At the HSE06@PBE level, Ga3PAsSb [Imm2] shows a calculated minimum direct band gap of 1.000 eV.

According to DFT (PBE), magnesium cadmium mercury sulfide (MgCdHg2S4) [Pmm2] has a calculated minimum direct band gap of 0.689 eV.

At the DFT (PBEsol) level, cesium tantalum sulfide (CsTaS3) [P63mc] (+1% biaxial strain in the (0001) plane) shows a calculated minimum direct band gap of 0.303 eV.

According to DFT (PBEsol), a sheet of WSSe (+1.6% biaxial strain in its plane) has a calculated minimum direct band gap of 1.618 eV.

According to DFT-LDA, NbS2Cl2 [C2/m] has a calculated minimum direct band gap of 1.075 eV.

According to r2SCAN meta-GGA, an atomically thin sheet of hafnium zirconium tin sulfide (HfZrSnS6) has a calculated minimum direct band gap of 1.493 eV.

According to DFT (PBE), cesium lead tin bromide (Cs2PbSnBr6) [P4/mmm] (+2.4% biaxial strain in the (110) plane) has a calculated minimum direct band gap of 1.139 eV.

According to HSE03, wurtzite magnesia [P63mc] (+2.25% biaxial strain in the (0001) plane) has a calculated minimum direct band gap of 4.492 eV. Experimentally, unstrained MgO (rocksalt, Fm-3m) has a band gap of 7.5 eV (direct).